DFT results

| crystal | case | theory | remark | number of Bader electrons that the electrode gains from the defect | Bader charge of the Mg atom [e] |
|---|---|---|---|---|---|
| Mg on Hf's site in a stack of amorphous HfO2 between TiN(001) electrodes with 5.2 more O per nm² | 3.1 Å from the electrode's outer plane at interface 1, in the amorphous HfO2, at a site bonded to 1 N + 7 O, 8.6×10¹³ per cm² | HSE06 | one site in one model | -0.72 | 1.76 |